Q: What does PBEsol on r2SCAN geometries give for iron at the vanadium position in trigonal N1 V2 [P-31m, No. 162] (remark: not checked against measurements)?
A: The dissolution energy of Fe with elemental bulk Fe and V as reference states is 1.70 eV.

Q: What does r2SCAN on HSE06 geometries give for zirconium at the aluminum position in Al1 N1 (charge -1, spin 1, about C3v symmetry, nucleus: Al with 4 N at 1.85 to 1.92 Å, 3.35 Å from the atom with the most spin, mean of 3 alike)?
A: The ²⁷Al nuclear quadrupole coupling constant (NQCC) is -4.55 MHz and the atomic spin population (Voronoi partitioning) is 0.011 electrons.

Task: estimate the rev-vdW-DF2 result for on Ru(10-11), the step SiHOC(CH3)(CHC(CH3)(O))(a) → acac(a) + SiH(a) (acac: acetylacetonate) (remark: this method missed its lab check).
Answer: E_a from the adsorbed reactant 0.46 eV

Q: What does r2SCAN+rVV10 give for one Ar atom in amorphous phase of Y2O3 (site of lowest insertion energy in one supercell, nearest atom of the unperturbed glass 2.04 Å from its center, tightest contact Ar–O 2.91 Å, thermal motion neglected) (remark: a learned potential made the glass; bonds of the glass change)?
A: The highest harmonic vibrational wavenumber of the guest in the rigid glass is 150 cm-1, the 2nd highest harmonic vibrational wavenumber of the guest in the rigid glass is 140 cm-1 and the guest harm. vib. freq. (3rd highest, glass fixed) is 110 cm-1.

Q: What does HSE06 (relaxed in HSE06) give for an O vacancy in amorphous In2O3 (in cells of 150 atoms) (remark: a learned potential made the glass; not checked against measurements)?
A: The SD over sites of the lowest one-hop vacancy diffusion barrier, charge state +2 is 0.32 eV.

Task: estimate the r2SCAN result for a Zn atom (neighbours O at 1.86, 1.91, 2.01 and 2.17 Å; nearest metal In at 3.10 Å; 3.87 Å from the defect) at interstitial H (charge +1; as a hydroxyl; nearest metals Ga at 2.7 Å, Ga at 2.7 Å, In at 2.8 Å, In at 2.8 Å and In at 3.0 Å) in amorphous In-Ga-Zn oxide (In:Ga:Zn = 4:1:1) (remark: not checked against measurements; a learned potential made the glass; without the cell's charged background, about 0.2 eV higher per unit of positive charge; with the core hole its sign may differ).
Answer: initial-state Zn 1s core-level binding energy shift relative to the Zn average in the defect-free film -0.43 eV and initial-state ΔBE(Zn 1s) vs. the same atom without the defect -0.42 eV

Task: estimate the ωB97M-V/SMD//B3LYP-D4 result for aqueous OH⁻ cleavage of the Si-Sb bond of the SiF3-SbH2 cluster, a model of antimony-doped silicon (microsolvated by 3 extra waters, 1 mol/L etchant, associative route) (remark: this method missed its lab check; no saddle was found, so a constrained structure stands in for it).
Answer: G(TS1) − G(separated reactants) for Si–O bond formation with H transfer at 25 °C 34.8 kJ mol⁻¹

Q: What does r2SCAN give for the nearest metal to an H on metal at an O vacancy holding one H (charge -1; with two electrons trapped on metals) in amorphous In-Ga-Zn-O (In:Ga:Zn = 2:1:3) (remark: such values missed their lab check; a learned potential made the glass; most sites may ionize in a larger cell; some sites aren't minima in HSE06; some sites include a lasting rearrangement of the glass; most sites are probably less stable than at charge +1)?
A: The mean absolute ⁶⁷Zn NQCC (C_Q) across 11 sites where that atom is Zn is 23.5 MHz, the smallest absolute ⁶⁷Zn quadrupole coupling constant C_Q among 11 sites occupied by Zn is 9.8 MHz, the ⁶⁷Zn C_Q magnitude (max of 11 Zn sites) is 37.9 MHz, the ⁶⁷Zn NQCC (C_Q) magnitude scatter (1σ, N = 11 Zn sites) is 8.2 MHz, the size of the quadrupole coupling C_Q of ⁶⁷Zn, mean over the 8 sites where it's bonded to 3 O and 1 H is 23.7 MHz and the size of the quadrupole coupling C_Q of ⁶⁷Zn, mean over the 3 sites where it's bonded to 4 O and 1 H is 23.0 MHz.

Task: estimate the LAK on r2SCAN geometries result for an O atom (bonded to 2 In and 2 Zn; 2.85 Å from the defect) at an O vacancy with one H 6.0 Å away (charge -1; as H on metal; the missing O was bonded to 1 In and 2 Ga; the metals nearest to the vacant site are In at 2.0 Å, Zn at 2.3 Å, Ga at 2.5 Å, Ga at 3.0 Å and In at 3.1 Å) in amorphous In-Ga-Zn-O (In:Ga:Zn = 2:3:1) (remark: such values missed their lab check; a learned potential made the glass; it may ionize in a larger cell; metals trap two of the electrons, and in HSE06 such forms are almost never as stable as charge +1).
Answer: C_Q (e²qQ/h) of ¹⁷O 0.64 MHz

Q: What does PBEsol on rescaled r2SCAN geometries give for an unsupported 0.4-nm-thick nanosheet with (001) faces, made of tetragonal Pt2 Si1 [I4/mmm, No. 139] (3-layer slab, Si-terminated on both sides) (remark: not checked against measurements)?
A: The energy per atom relative to the bulk crystal at 0 K (excess atoms referenced to diamond-structure Si) is 0.469 eV per atom and the nominal-area surface energy γ (0 K, excess atoms at the chemical potential of bulk Si in the diamond structure) is 0.97 J/m^2.

Task: estimate the r2SCAN-D4/SMD//B3LYP-D4 result for the solution-phase Si-Si bond oxidation of SiH(SiH3)2-SiH3 (Si cluster model, oxidizer: H2O2, solvent: water) (4 additional H2O treated explicitly, etchant at 1 mol dm⁻³, oxidation in one elementary step as an alternative to the lowest route found) (remark: this method missed its lab check).
Answer: Gibbs free energy of activation ΔG‡ at 25 °C for the greatest climb from the reactants or any previously reached minimum 86.2 kJ mol⁻¹

Q: What does HSE06 on r2SCAN+rVV10 geometries give for a bilayer of SnSSe (S-Sn-Se from the bottom) in AbC BaC stacking (registry given bottom first, anions in caps) (remark: not checked against measurements)?
A: The energy of the valence band top at the Gamma point measured from the vacuum level above is -6.339 eV, the layer 1 character of the valence-band maximum (bottom layer = 1) is 99 %, the layer 2 character of the valence-band maximum (bottom layer = 1) is 1 %, the CBM energy at the M point referenced to the top-surface vacuum level is -4.878 eV, the fraction of the CBM state localized on layer 1 from the bottom is 14 % and the fraction of the CBM state localized on layer 2 from the bottom is 86 %.

Task: estimate the G0W0@ωB97X-D3(BJ)//ωB97X-D3(BJ) result for gaseous Y(iPr-fmd)2 (name: bis(N,N'-diisopropylformamidinato)yttrium) (remark: not checked against measurements).
Answer: IE of occupied level 7, numbered from the top with degenerate levels merged 11.6 eV, IE of occupied level 8, numbered from the top with degenerate levels merged 12.1 eV, IE of occupied level 9, numbered from the top with degenerate levels merged 12.2 eV, IE of occupied level 10, numbered from the top with degenerate levels merged 12.4 eV, IE of occupied level 11, numbered from the top with degenerate levels merged 12.8 eV and IE of occupied level 12, numbered from the top with degenerate levels merged 13.2 eV

Task: estimate the TASK result for an O vacancy near the interface of amorphous Al2O3 on SnO(001) (2.8 Å into the SnO from interface 2, at a site bonded to 4 Sn) (remark: one site in one model; shallow levels aren't counted).
Answer: stable charge state q for E_F anywhere in the SnO band gap 0.00 e

Task: estimate the r2SCAN+rVV10 result for one triplet O2 molecule in amorphous phase of HfO2 (lowest-energy site in one cell, centered 2.2 Å from the nearest atom of the pristine glass, shortest O–O contact 2.45 Å) (remark: not checked against measurements; a learned potential made the glass; the search can miss sites where the gas takes an electron or reacts).
Answer: solution energy E_sol (gas-phase reference, negative = bound) 0.86 eV and ZPE term in the dissolution energy 0.06 eV

Task: estimate the PBEsol result for (Ca, Sn) co-doped layered hexagonal GaN with 8.33% Ca and 8.33% Sn on the cation sites, layers held flat (zero stress, one Ga40Ca4Sn4N48 special quasirandom structure (SQS)) (remark: not checked against measurements).
Answer: ΔE relative to wurtzite 367.7 meV per formula unit

Task: estimate the PBEsol on r2SCAN geometries result for Ge substituting for Ru in amorphous Ru70Ta30 (mean of the per-site values) (remark: the same calculation in r2SCAN missed its lab check; a learned potential made the glass; sites were chosen for an easy hop of the host's atom).
Answer: activation energy offset from ruthenium self-diffusion by vacancy hopping (migration energy difference minus vacancy binding energy) -0.54 eV

Task: estimate the ωB97M-V/SMD//B3LYP-D4 result for the first transition state in the aqueous cleavage of the Si-N bond of Si(NHSiH3)2(NH2)-NH2 (a cluster model of silicon nitride) by water (helped by NH3) (3 further explicit waters, etchant at 1 mol/L, associative path; at this point: Si-O forms and H transfer).
Answer: Wiberg bond index of the Si–N bond to the leaving group 0.64, IAO partial charge of the central Si 1.69 e, IAO atomic charge on the departing N atom -0.99 e and Wiberg bond order (WBO) of the forming silicon–oxygen bond 0.34

Task: estimate the r2SCAN+rVV10 result for the band of the symmetric Si-O stretch of OH bonded to Si (one mode per cell) at the reacting site after the step O-H* + SiMe3Cl → O-SiMe3* + HCl on SiO2 (amorphous, surface OH: 4.1 nm⁻²) (slab model with a cell area of 1.5 nm²) (remark: such values missed their lab check in r2SCAN+rVV10; one small patch, and a learned potential made the glass; the product may have lower forms).
Answer: harmonic frequency 905 cm-1

Task: estimate the r2SCAN result for an In atom (neighbours O at 2.05, 2.07, 2.14, 2.16 and 2.20 Å; nearest metal Zn at 3.04 Å; 5.11 Å from the defect) at an O vacancy with one H 2.5 Å away (charge 0; as H on metal; the missing O was bonded to 1 Ga and 2 Zn; the metals nearest to the vacant site are Ga at 1.7 Å, Zn at 1.8 Å, Zn at 2.2 Å, Ga at 3.5 Å and Zn at 3.6 Å) in low-density amorphous structure of InGaZnO4 at 5.24 grams per cubic centimetre (remark: not checked against measurements; a learned potential made the glass; this method's Ga and In couplings were 30 to 70% too small in two measured radicals; the isotropic part lacks core polarization; this form is never the stable one in HSE06).
Answer: ¹¹⁵In Fermi contact hyperfine coupling 52.0 MHz, smallest-magnitude principal value of the ¹¹⁵In hyperfine tensor 49.0 MHz, ¹¹⁵In hyperfine interaction along the principal axis of second-strongest coupling 49.9 MHz and largest-magnitude principal value of the ¹¹⁵In hyperfine tensor 57.3 MHz

Q: What does PBE0-D3(BJ)//ωB97X-D3(BJ) give for the gas-phase dissociation MgCp(vinyl) → Mg(vinyl) + Cp (remark: not checked against measurements)?
A: The bond dissociation energy at 0 K is 3.49 eV.

Q: What does ωB97M-V/SMD//B3LYP-D4 give for NH3-promoted hydrolytic Ge-H bond rupture in the Ge(SiH3)3-H cluster of SiGe in water (extra explicit H2O: 3, etchant: 1 mol/L, pathway: direct, no adduct) (remark: this method missed its lab check; ωB97M-V's barriers for Ge and SiGe are far above those from measured etch rates)?
A: The Gibbs free energy of activation ΔG‡ at 25 °C for the greatest climb from the reactants or any previously reached minimum is 147.7 kJ mol⁻¹, the log₁₀(k_TST/s⁻¹) per bond (25 °C, [etchant] = 1 M) is -13.1 and the decimal logarithm of the second-order Eyring rate coefficient per bond in dm³ mol⁻¹ s⁻¹ at 25 °C and infinite dilution is -13.1.

Task: estimate the PBEsol result for the band of the N-N stretch of NH2 bonded to Mo and N (mixed with the skeletal bend at Mo bonded to 10 Mo and N; one mode per cell) at the reacting site after the step N2H4 → NHNH2* + H* (N2H4 dissociates at a bond to H) on bare Mo(110) surface (slab model with a cell area of 1.1 nm²) (remark: such values missed their lab check in r2SCAN+rVV10; the product may have lower forms).
Answer: harmonic frequency 915 cm-1

Q: What does RPBE give for cubic Se1 Zn1 [F-43m, No. 216] (under uniaxial tension along [110], all other stress components relaxed)?
A: The true stress at 1% tensile strain is 0.69 GPa, the true stress at 2.5% tensile strain is 1.65 GPa, the true stress at 5% tensile strain is 3.12 GPa, the true stress at 7.5% tensile strain is 4.36 GPa, the true stress at 10% tensile strain is 5.42 GPa and the true stress at 12.5% tensile strain is 6.24 GPa.

Q: What does HSE06 give for chromium at the zirconium position in baddeleyite (ZrO2) (charge +1, spin 1/2, about C1 symmetry, nucleus: O with 1 Cr at 2.03 Å and 3 Zr at 2.18 to 2.55 Å, 2.03 Å from the atom with the most spin)?
A: The Fermi contact hyperfine coupling a_iso of ¹⁷O is 3.02 MHz, the ¹⁷O anisotropic HFCC A_aniso (A∥ = A_iso + 2A_aniso) is -5.76 MHz, the ¹⁷O quadrupolar coupling constant C_Q is -3.75 MHz, the EFG asymmetry parameter η is 0.04, the atomic spin population (Voronoi partitioning) is -0.007 electrons and the site-projected net spin of s character (PAW sphere) is -0.001 electrons.

Task: estimate the PBEsol on r2SCAN geometries result for an Pt-atom interstitial in amorphous SiCN:H film material with hydrogen concentration of 39 at.% (average of the lowest-energy sites of the cells) (remark: not checked against measurements; the glass is a bond-switching model; charge or spin leaves the guest in some cells; inside a band).
Answer: (3+/2+) triple donor level above the valence band -1.20 eV

Q: What does HSE06 ΔSCF on r2SCAN geometries give for a Zn atom (with a share of the trapped electrons; neighbours O at 2.03, 2.16 and 2.42 Å; nearest metal Zn at 2.44 Å; 2.08 Å from the defect) at an O vacancy holding one H (charge -1; as H on metal; the missing O was bonded to 1 Ga and 3 Zn; nearest metals Ga at 1.8 Å, Zn at 2.1 Å, Zn at 2.2 Å, Zn at 2.8 Å and Zn at 3.2 Å) in amorphous Ga-Zn oxide (Ga:Zn = 1:2) (remark: not checked against measurements; a learned potential made the glass; metals trap two of the electrons, and in HSE06 such forms are almost never as stable as charge +1; without the cell's charged background, about 0.2 eV higher per unit of positive charge)?
A: The core-electron binding energy shift ΔCEBE of Zn 2p from the Zn mean in the defect-free film is 0.44 eV.

Task: estimate the ωB97M-V//r2SCAN+rVV10 result for the reaction HfBr2* + 2 F* → Hf vacancy + HfF2Br2(g) at a top Hf atom (originally bonded to 6 F; already out on the surface, 6.3 Å from its lattice site) on F-terminated m-HfO2(-111) (18.3 F nm⁻²) (reconstructed surface, 1.31 nm² cell) (remark: not checked against measurements; the surface has many rebuilt forms, and lower ones may exist; the surface is metastable, as it has a lower form).
Answer: etch product desorption energy 2.74 eV

Q: What does r2SCAN give for Au migration by the vacancy mechanism in Ni2Al3 [P-3m1] (on Al's site, paired with a vacancy of Al) (remark: this method missed its lab check)?
A: The extrinsic diffusion activation energy (fixed vacancy concentration) is 0.83 eV.

Task: estimate the r2SCAN+rVV10//rev-vdW-DF2 result for adsorbed SiH3CH3 on the Ni-terminated δ-phase Ni2Si(100) slab (lattice parameters b < a < c) with a preadsorbed CH3 coverage of 7.6 nm⁻² (periodic surface cell of 1.05 square nanometres) (remark: a rough estimate, and no saddle).
Answer: adlayer penetration energy, referenced to the gas-phase molecule 0.68 eV

Q: What does G0W0@ωB97X-D3(BJ)//ωB97X-D3(BJ) give for gaseous Si(OEt)2 (name: diethoxosilicon)?
A: The IE of occupied level 13, numbered from the top with degenerate levels merged is 17.7 eV.

Task: estimate the RPBE//rev-vdW-DF2 result for SiHI2 adsorbed on Si-terminated MnP-type RhSi(011) (axes b < a < c) precovered with 4.4 CH2CHCH2 per nm² (periodic surface cell of 1.58 square nanometres) (remark: the same calculation in rev-vdW-DF2 missed its lab check on clean surfaces; the layer rearranges into a higher form than its reference, and a lower one may exist; an adsorbed state may be short-lived).
Answer: change in adsorption energy relative to the clean surface (positive = weaker binding) 1.67 eV